* In$_{3}$Sc$_{4}$N$_{7}$ (R$\bar{3}$m), R$\bar{3}$m-ordered, unlike-pair fraction 14%: DFT-PBE energy difference ΔE with respect to the R$\bar{3}$m arrangement having 29% dissimilar-atom pairs -8.856 meV atom⁻¹
* Pb$_{7}$S$_{4}$Se$_{3}$ (R$\bar{3}$m), R$\bar{3}$m-ordered, unlike-pair fraction 43%: DFT-PBEsol energy difference ΔE with respect to the R$\bar{3}$m arrangement having 29% dissimilar-atom pairs 0.016 meV atom⁻¹